Computed values

At the ωB97M-V//r2SCAN+rVV10 level, gaseous InF2(NMe2) (remark: only r2SCAN+rVV10 has a lab check's verdict) shows a dimerisation energy per dimer formed, with bound dimers negative of -2.68 eV.

At the ωB97M-V//r2SCAN+rVV10 level, gaseous GaF(NMe2)2 (remark: only r2SCAN+rVV10 has a lab check's verdict) shows a dimerisation energy per dimer formed, with bound dimers negative of -2.24 eV.

According to rev-vdW-DF2//r2SCAN+rVV10, gaseous AlF2(NMe2) (remark: only r2SCAN+rVV10 has a lab check's verdict) has a dimerisation energy per dimer formed, with bound dimers negative of -2.79 eV.